DFT results

PBEsol on HSE06 geometries run on B1 magnesium oxide, defect pair of a Na dopant on a Mg site and an O-site vacancy, charge 0, spin 1/2, about C4v symmetry, nucleus: Mg with 5 O at 2.02 to 2.10 Å, 3.13 Å from the atom with the most spin, mean of 4 alike finished: ²⁵Mg quadrupolar coupling constant CQ = 5.97 MHz, Voronoi spin population of the atom = 0.119 electrons
DD-PBE0 on HSE06 geometries run on cubic indium(III) oxide, defect pair of a Mg dopant on an In site and a Mg dopant on an In site, charge -1, spin 1/2, on the In site with 6 O at a mean 2.18 Å and the In site with 6 O at a mean 2.19 Å, about C1 symmetry, nucleus: Mg with 6 O at 2.12 to 2.26 Å, part of the defect, 2.26 Å from the atom with the most spin (remark: this charge is never the stable one) finished: ²⁵Mg quadrupolar coupling constant CQ = 5.73 MHz, Voronoi spin population of the atom = -0.004 electrons